Computed values

## Mo2SSe2Te (Cm), sheet, 4 layers
r2SCAN+D3(BJ) results
cleavage energy Ecl: 0.48 J m⁻²

## MgAs₂, film with its surfaces parallel to the (001) planes, about 8 Å thick, with Bi for the outermost As
optB88-vdW results
electron affinity χ: 3.33 eV